Simulation summary

amorphous InGaZnO4 (quenching rate = 3 K/ps) containing one interstitial O2 molecule, average over sites adjacent to voids
functional: DD-PBE0 + transition-state theory with r2SCAN prefactors
remark: a learned potential made the glass; not checked against measurements; it may sooner change its charge at most sites; a lower hop is often missed; one hop doesn't show how mobile it is
log10 of the lowest-barrier hop's rate per second (charge 0, O2 moves to another place, at 100 °C): -11.0
log10 of the lowest-barrier hop's rate per second (charge 0, O2 moves to another place, at 250 °C): -4.4
log10 of the lowest-barrier hop's rate per second (charge 0, O2 moves to another place, at 400 °C): -0.7